Calculated properties

* O vacancy near the interface between monoclinic HfO2(001) and amorphous SiO2, HfO2 on top, 0.5 Å into the monoclinic HfO2 from interface 2, total charge 0, reaction: the O vacancy + H2 → 2 H on its cations: r2SCAN+rVV10 (remark: one path at one site in one model; not checked against measurements) energy of the transition state relative to the neutral site alone and H2 in the gas 1.34 eV, energy of the final state relative to the neutral site alone and H2 in the gas -1.17 eV